DFT results

Crystal, Symmetry, Theory, Onset of direct absorption at 1 per μm [eV], Computed onset above band gap [eV], Onset of direct absorption at 10 per μm [eV], Direct absorption at 589 nm [per μm], Efficiency of an ideal solar cell 0.5 μm thick by direct absorption [%]
Ba3Ga2ZrO8, P-3m1, r²SCAN shifted to the HSE06 gap, 5.50, 0.07, 6.24, 0.00, 0.0